Computed values

## cubic Y₂O₃ [Ia3̄], N_O–N_O pair, charge +2, spin 1, about C2 symmetry, nucleus: Y with 4 O at 2.18 to 2.21 Å and 2 N at 2.36 Å, 2.36 Å from the atom with the most spin
DD-PBE0 on HSE06 geometries results
remark: the isotropic part lacks core polarization
isotropic ⁸⁹Y hyperfine coupling a: 8.55 MHz
axial ⁸⁹Y hyperfine coupling b (A∥ = a + 2b): -3.28 MHz

## a Ga vacancy near the interface of pseudomorphic In0.5Ga0.5As on InP(001), 5.2 Å into the In0.5Ga0.5As from interface 1, at a site bonded to 4 As
TASK results
remark: one site in one model; a metastable level in HSE06; the same calculation in HSE06 missed its lab check
transition level above valence band of In0.5Ga0.5As (-2/-3): 0.52 eV

## ZrSiO₄ [I4₁/amd], Rh_Si
DD-RSH-CAM results
zero phonon line (electron capture at charge 0): 4.08 eV
relaxation energy (electron capture at charge 0): 1.08 eV
mean phonon energy (electron capture at charge 0): 83 meV
classical barrier to nonradiative capture (electron capture at charge 0): 2.08 eV
emission peak if radiative (electron capture at charge 0): 3.00 eV
emission width at 300 K (electron capture at charge 0): 0.73 eV

## tetragonal GeO₂, Nb_Ge, overall spin moment 0 μB when the defect charge is +1, 1 μB when it is 0
r2SCAN meta-GGA results
remark: such barriers missed their lab check, and real ones can be far lower
classical capture barrier from the configuration-coordinate curves (electron capture at charge +1): 0.04 eV
Marcus capture barrier (electron capture at charge +1): 0.04 eV
classical capture barrier from the configuration-coordinate curves (hole capture at charge 0): 0.64 eV
Marcus capture barrier (hole capture at charge 0): 0.63 eV

## V_O near the interface of orthorhombic HfO₂ with its (100) face on amorphous SiO₂, 2.1 Å into the amorphous SiO2 from interface 2, at a site bonded to 2 Si, Fermi level at the VBM of orthorhombic HfO2, against O2 molecules
HISS results
remark: one site in one model; not converged with the cell's size; not checked against measurements
formation energy (charge +2): 1.45 eV

## a-InZnO (In:Zn = 1:1), O atom (bonded to 1 In and 3 Zn; 2.69 Å from the defect) at an O vacancy with one H 2.0 Å away (charge -1; as H on metal; the missing O was bonded to 3 In and 1 Zn; the metals nearest to the vacant site are Zn at 1.5 Å, In at 2.0 Å, In at 2.3 Å, In at 2.8 Å and In at 3.0 Å)
r2SCAN meta-GGA results
remark: not checked against measurements; a learned potential made the glass; it may ionize in a larger cell; metals trap two of the electrons, and in HSE06 such forms are almost never as stable as charge +1; without the cell's charged background, about 0.2 eV higher per unit of positive charge; with the core hole its sign may differ
initial-state O 1s binding-energy shift (relative to its element's mean in the defect-free film): 0.54 eV
initial-state O 1s binding-energy shift (relative to the same atom without the defect): -0.21 eV

## N₂ adsorbed on the (111) face of iridium after preadsorption of 1.9 C5H4CH3 groups per nm², surface cell area 1.61 nm²
rev-vdW-DF2 results
remark: this method missed its lab check on clean surfaces
adsorption energy (negative if bound): -0.57 eV

## trimethylsilylated α-cristobalite SiO₂(101) (2.4 OSiMe3/nm², 2.4 OH/nm²), surface Si atom (bonded to O and 2 C; 1.4 Å below the adsorbate-free surface's top heavy atom) beside reacted atomic H (turned into CH4 (with CH3 from the slab, with no bond to the surface)), 0.61 nm⁻² coverage
r2SCAN on r2SCAN+rVV10 geometries results
remark: one of several forms of this termination; other products may be lower
Bader charge of Si (ground state): 2.19 e
Bader charge of Si (with the core hole, counting its charge): 1.79 e
local spin moment of Si (ground state): 0.29 μB
local spin moment of Si (with the core hole): 0.37 μB

## cleavage of the Si–Si bond in the Si cluster model SiF₃-SiH₂F by aqueous HF₂⁻, 3 additional explicit water molecules, 1 M etchant, associative mechanism
PBE0-D3(BJ)/SMD//B3LYP-D4 results
remark: this method missed its lab check
Gibbs energy of the third intermediate relative to the separated reactants (adduct, 25 °C): -15.6 kJ/mol
Gibbs energy of the fourth transition state relative to the separated reactants (Si-Si breaks and H transfer, 25 °C): 40.0 kJ/mol
Gibbs energy of the product complex relative to the separated reactants (25 °C): -147.5 kJ/mol

## a-GaZnO (Ga:Zn = 1:1), O atom (bonded to 2 Ga and 1 Zn at 1.86 to 2.04 Å), quenched, defect-free, sample ID 6
r2SCAN with semicore states results
remark: such values missed their lab check; a learned potential made the glass
quadrupole coupling C_Q of ¹⁷O: 4.54 MHz

## clean W(110), surface W atom (bonded to 10 W, and to Al of the adsorbate; level with the adsorbate-free surface's top heavy atom) beside intact adsorbed AlMe2(OiPr), 0.88 nm⁻² coverage
r2SCAN on r2SCAN+rVV10 geometries results
remark: at best metastable, as a reacted form is lower
Bader charge of W (ground state): -0.44 e
Bader charge of W (with the core hole, counting its charge): -1.03 e

## Ti(cyclo[CCHCHCHCHCH])(C₆H₆)* dissociation to Ti(C₆H₆)* + cyclo[CCHCHCHCHCH]* over the Si/Ti-terminated (0001) facet of Ti₅Si₃
rev-vdW-DF2 results
remark: the program warned about an electronic state; a much lower path may exist
Ti-C distance in the transition state (breaking bond): 2.53 Å
magnitude of the transition state's imaginary frequency (rigid slab): 21 cm-1
zero-point correction to the forward barrier: 0.11 eV